Relaxed structures from a DFT study of atomic Al adsorbed on Pt(111)

They can include metastable forms and reference structures, such as a clean host or a free molecule. Learned potentials proposed many of the starting structures, and made any amorphous part.

A slab (AlPt76), relaxed in rev-vdW-DF2 with the first 38 atoms held:
77
Lattice="12.1874 0 0 -6.0937 10.5546 0 0 0 22.5" pbc="T T F"
Pt 0 0 6
Pt 4.811 0.555 6
Pt 9.622 1.111 6
Pt 2.245 1.667 6
Pt 7.056 2.222 6
Pt -0.321 2.777 6
Pt 4.49 3.333 6
Pt 9.301 3.889 6
Pt 1.924 4.444 6
Pt 6.735 5 6
Pt -0.641 5.555 6
Pt 4.169 6.111 6
Pt -3.207 6.666 6
Pt 1.604 7.222 6
Pt 6.414 7.777 6
Pt -0.962 8.333 6
Pt 3.849 8.888 6
Pt -3.528 9.444 6
Pt 1.283 9.999 6
Pt 3.207 0.37 8.283
Pt 8.018 0.926 8.283
Pt 0.641 1.481 8.283
Pt 5.452 2.037 8.283
Pt 10.263 2.592 8.283
Pt 2.886 3.148 8.283
Pt 7.697 3.703 8.283
Pt 0.321 4.259 8.283
Pt 5.132 4.814 8.283
Pt -2.245 5.37 8.283
Pt 2.566 5.925 8.283
Pt 7.377 6.481 8.283
Pt 0 7.036 8.283
Pt 4.811 7.592 8.283
Pt -2.566 8.147 8.283
Pt 2.245 8.703 8.283
Pt -5.132 9.258 8.283
Pt -0.321 9.814 8.283
Pt 4.49 10.369 8.283
Pt 1.605 0.182 10.538
Pt 6.42 0.741 10.541
Pt 11.227 1.296 10.543
Pt 3.854 1.851 10.538
Pt 1.283 2.962 10.537
Pt 3.534 4.627 10.543
Pt 0.963 5.738 10.54
Pt 3.213 7.403 10.537
Pt 0.642 8.515 10.537
Pt 5.457 9.068 10.541
Pt -1.924 9.625 10.544
Pt 2.891 10.184 10.538
Pt 8.663 2.413 10.551
Pt 6.105 3.521 10.552
Pt -1.286 4.076 10.553
Pt 8.343 5.183 10.576
Pt 5.784 6.289 10.553
Pt -1.606 6.845 10.552
Pt -4.166 7.953 10.552
Pt 0.009 0.005 12.837
Pt 4.819 0.564 12.836
Pt 9.637 1.085 12.841
Pt 2.253 1.674 12.833
Pt 7.059 2.205 12.839
Pt -0.286 2.771 12.842
Pt 4.477 3.323 12.84
Pt 1.932 4.447 12.837
Pt -0.612 5.563 12.838
Pt 4.149 6.125 12.842
Pt 1.612 7.232 12.835
Pt 6.408 7.799 12.84
Pt -0.933 8.356 12.84
Pt 3.853 8.886 12.837
Pt -3.526 9.479 12.843
Pt 1.298 9.999 12.835
Pt 9.363 3.818 12.892
Pt 6.656 4.993 12.893
Pt -3.165 6.758 12.889
Al 8.353 5.193 14.604

A slab (AlPt76), relaxed in rev-vdW-DF2 with the first 38 atoms held:
77
Lattice="12.1874 0 0 -6.0937 10.5546 0 0 0 22.5" pbc="T T F"
Pt 0 0 6
Pt 4.811 0.555 6
Pt 9.622 1.111 6
Pt 2.245 1.667 6
Pt 7.056 2.222 6
Pt -0.321 2.777 6
Pt 4.49 3.333 6
Pt 9.301 3.889 6
Pt 1.924 4.444 6
Pt 6.735 5 6
Pt -0.641 5.555 6
Pt 4.169 6.111 6
Pt -3.207 6.666 6
Pt 1.604 7.222 6
Pt 6.414 7.777 6
Pt -0.962 8.333 6
Pt 3.849 8.888 6
Pt -3.528 9.444 6
Pt 1.283 9.999 6
Pt 3.207 0.37 8.283
Pt 8.018 0.926 8.283
Pt 0.641 1.481 8.283
Pt 5.452 2.037 8.283
Pt 10.263 2.592 8.283
Pt 2.886 3.148 8.283
Pt 7.697 3.703 8.283
Pt 0.321 4.259 8.283
Pt 5.132 4.814 8.283
Pt -2.245 5.37 8.283
Pt 2.566 5.925 8.283
Pt 7.377 6.481 8.283
Pt 0 7.036 8.283
Pt 4.811 7.592 8.283
Pt -2.566 8.147 8.283
Pt 2.245 8.703 8.283
Pt -5.132 9.258 8.283
Pt -0.321 9.814 8.283
Pt 4.49 10.369 8.283
Pt 1.598 0.179 10.543
Pt 6.416 0.734 10.539
Pt 11.223 1.287 10.544
Pt 3.848 1.85 10.539
Pt 8.659 2.401 10.54
Pt 1.283 2.961 10.541
Pt 6.093 3.518 10.542
Pt -1.285 4.07 10.539
Pt 3.533 4.634 10.547
Pt 8.333 5.184 10.542
Pt 0.966 5.739 10.543
Pt -1.608 6.847 10.539
Pt -4.18 7.958 10.547
Pt 0.646 8.51 10.542
Pt -1.927 9.623 10.537
Pt 2.89 10.172 10.547
Pt 5.765 6.3 10.572
Pt 3.218 7.403 10.573
Pt 5.446 9.059 10.57
Pt 0.004 0.027 12.839
Pt 4.808 0.55 12.832
Pt 9.612 1.124 12.84
Pt 2.244 1.663 12.834
Pt 7.052 2.215 12.836
Pt -0.329 2.785 12.834
Pt 4.488 3.315 12.836
Pt 9.302 3.891 12.834
Pt 1.916 4.434 12.837
Pt 6.749 4.974 12.84
Pt -0.646 5.551 12.832
Pt -3.199 6.663 12.839
Pt 1.577 7.216 12.841
Pt -0.967 8.334 12.833
Pt -3.52 9.446 12.837
Pt 1.268 10.005 12.838
Pt 4.144 6.048 12.927
Pt 6.468 7.783 12.918
Pt 3.807 8.94 12.923
Al 4.808 7.596 14.672

A slab (AlPt76), relaxed in rev-vdW-DF2 with the first 38 atoms held:
77
Lattice="12.1874 0 0 -6.0937 10.5546 0 0 0 22.5" pbc="T T F"
Pt 0 0 6
Pt 4.811 0.555 6
Pt 9.622 1.111 6
Pt 2.245 1.667 6
Pt 7.056 2.222 6
Pt -0.321 2.777 6
Pt 4.49 3.333 6
Pt 9.301 3.889 6
Pt 1.924 4.444 6
Pt 6.735 5 6
Pt -0.641 5.555 6
Pt 4.169 6.111 6
Pt -3.207 6.666 6
Pt 1.604 7.222 6
Pt 6.414 7.777 6
Pt -0.962 8.333 6
Pt 3.849 8.888 6
Pt -3.528 9.444 6
Pt 1.283 9.999 6
Pt 3.207 0.37 8.283
Pt 8.018 0.926 8.283
Pt 0.641 1.481 8.283
Pt 5.452 2.037 8.283
Pt 10.263 2.592 8.283
Pt 2.886 3.148 8.283
Pt 7.697 3.703 8.283
Pt 0.321 4.259 8.283
Pt 5.132 4.814 8.283
Pt -2.245 5.37 8.283
Pt 2.566 5.925 8.283
Pt 7.377 6.481 8.283
Pt 0 7.036 8.283
Pt 4.811 7.592 8.283
Pt -2.566 8.147 8.283
Pt 2.245 8.703 8.283
Pt -5.132 9.258 8.283
Pt -0.321 9.814 8.283
Pt 4.49 10.369 8.283
Pt 1.605 0.182 10.539
Pt 6.417 0.743 10.539
Pt 11.226 1.301 10.542
Pt 3.849 1.852 10.538
Pt 8.665 2.416 10.546
Pt 1.279 2.966 10.542
Pt 6.099 3.521 10.542
Pt 3.525 4.63 10.539
Pt 0.952 5.74 10.546
Pt 5.778 6.293 10.542
Pt 3.205 7.406 10.537
Pt -4.164 7.954 10.546
Pt 0.637 8.516 10.542
Pt 5.455 9.072 10.537
Pt -1.925 9.623 10.542
Pt 2.887 10.187 10.537
Pt -1.288 4.083 10.571
Pt 8.35 5.186 10.57
Pt -1.608 6.841 10.571
Pt 4.808 0.56 12.832
Pt 9.622 1.098 12.836
Pt 2.251 1.667 12.832
Pt 7.049 2.212 12.837
Pt -0.303 2.756 12.839
Pt 4.489 3.328 12.832
Pt 1.937 4.443 12.837
Pt 6.708 4.995 12.839
Pt 4.168 6.114 12.833
Pt 1.617 7.229 12.836
Pt 6.403 7.785 12.836
Pt -0.952 8.359 12.839
Pt 3.849 8.889 12.831
Pt -3.532 9.455 12.837
Pt 1.287 10 12.833
Pt 6.093 10.552 12.833
Pt 9.277 3.832 12.921
Pt -0.578 5.564 12.921
Pt -3.245 6.715 12.921
Al -2.244 5.37 14.67
